DFT results

Lu2Y2C3 (Cmmm) was studied in r²SCAN+rVV10, where its V/N equals 17.8 Å^3/atom.
Within r²SCAN+rVV10, Ga4SbP3 (P63mc) is found to have a bulk elastic modulus of 78 GPa.
NaBaAlWO₆ (F4̄3m) was studied in r2SCAN, where its net spin moment equals 0.00 Bohr magnetons per atom.
a (011̄8)-oriented Lu₂Mg₂NiCuBi₄ surface (R3m) was studied in r2SCAN (remark: on the second side of (01−18), next to Ni), where its energy barrier for H₂ dissociation from the molecularly adsorbed state (r²SCAN) equals 0.04 eV and its energy of the H₂ dissociation transition state with the r2SCAN functional equals -0.58 eV.
Within r²SCAN+rVV10, Sr₅Ag₂Bi₅ (C2/m) is found to have a density ρ of 7.16 g/cm3, an energy relative to the most stable decomposition products of 34 meV per atom, a cohesive energy of the solid of 3.23 eV/atom and an electronic density of states at the Fermi level N(EF) of 0.34 per eV per atom.
Within r2SCAN, Sr3YAlNb4SiO14 (P21) is found to have a net spin moment of 0.00 Bohr magnetons per atom.
cuprostibite (dicopper antimonide) was studied in r2SCAN, where its density ρ equals 8.53 g/cm3, its energy relative to the most stable decomposition products equals 31 meV per atom, its cohesive energy of the solid equals 3.41 eV/atom and its electronic density of states at the Fermi level N(EF) equals 0.27 per eV per atom. Measurements on Cu2Sb (P4/nmm) find a density of 8.42 g/cm³ (cuprostibite, calculated from cell, natural mineral, X-ray).
Within r2SCAN, Rh₇PdZn₆Te (P4mm) is found to have an energy relative to the most stable decomposition products of 41 meV per atom and an electronic density of states at the Fermi level N(EF) of 0.41 per eV per atom.